Within PBEsol, Cu5Al3 in Cmmm, No. 65 is found to have a lowest optical phonon at the zone centre (negative if imaginary) of 65.32 cm⁻¹.
BaPd2Cu3 in P6/mmm, No. 191 was studied in PET-OMat-S (machine-learned potential), where its volume equals 18.3 Å³ per atom.
Within r²SCAN, AlNbO4 in I-4m2 (-2% biaxial strain in the (001) plane) is found to have an energy relative to the unstrained cell of 10.58 meV/atom and a mean in-plane stress, positive in tension of -7.280 GPa.
Within r²SCAN, Ge2Si in P3m1, No. 156 is found to have a formation energy of 0.01 eV per atom.
Within r²SCAN, Li2Cu in I4/mmm, No. 139 is found to have a lowest optical phonon at the zone centre (negative if imaginary) of 216.0 cm⁻¹, a resistivity from phonons at 300 K (in the basal plane) of 7.959 μΩ cm, a resistivity from phonons at 300 K (along c) of 15.41 μΩ cm, an electron-phonon coupling constant λ of 0.481 and an electrons' mean free path at 300 K of 9.709 nm.
V2MoFe in Fm-3m, No. 225 was studied in SevenNet-0 (machine-learned potential) (remark: without LO-TO splitting), where its highest zone-center phonon frequency equals 201 cm⁻¹.
Within TASK, Ga6As5Sb in P3m1, No. 156 is found to have a mean electron effective mass of 0.07 electron masses.
Within SOGGA, ordered HgS0.2Se0.2Te0.6 in R3m, No. 160 (under uniaxial strain of -2% in the [0001] direction) is found to have an energy relative to the unstrained cell of 2.216 meV/atom and a uniaxial stress, positive in tension of -1.109 GPa.